First-principles data

| compound | space group | theory | work function [eV] |
|---|---|---|---|
| (11-4) Rb₃Au₃Zn₄ surface | P2₁/m | r2SCAN | 2.6 |
| (0001) LiZnGa surface | P6₃/mmc | r2SCAN | 3.2 |